When a neutral Clᵢ center in trigonal InSbCl₆ (P312) (24-atom cell, chemical potentials of the pure elements) is calculated with rVV10, the formation enthalpy is 1.04 eV.

When a Li_Pd center (14-fold site) in hexagonal In₃AuPd₅ (P6₃/mcm) (1 out of 20) is calculated with r2SCAN+SOC, the average DOS within approximately ±0.4 eV of the Fermi level is 0.347 states/eV per atom.